First-principles data

formula	space group	case	experiment	method	calculated E_gap [eV]
tetragonal Au2SrO4	No. 88	-	-	DFT-PBE	1.5
Pb3ZrTi2O9	Pm	-	-	hybrid DFT (HSE06)	3.3
2H-SnS2	No. 164	sheet, 2-layer	SnS2 (P-3m1): band gap = 2.27 eV (monolayer)	PBE0@PBE	3.0
rhombohedral ordered InGa0.5Al0.5S3	No. 146	-	-	PBE0@PBE	2.5
1T-SnSe2	-	-	band gap = 1.0 eV (CdI2 type (C6), indirect)	HSE06@PBE	0.9
(110) α-CsCl surface	No. 221	film thickness 11.5 Å	bulk CsCl (Pm-3m): band gap = 8.3 eV	HSE06@PBE	5.6
tetragonal ordered Al4Sb0.5As2.5Bi	No. 121	-	-	DFT-PBE	0.4
monoclinic AlGa5P3N3	No. 8	-	-	HSE06@PBE	0.9